formula, symmetry, system, method, maximum first-shell Co–neighbour separation r_max [Å], strain perpendicular to the (001) plane [%]
orthorhombic Ru3CoAgAl4, Fmm2, +3.6% biaxial strain in the (001) plane, r2SCAN, 3.209, -4.245